- K3NbO(AsO4)2 (Pnma, #62): r²SCAN computed min. direct gap 3.83 eV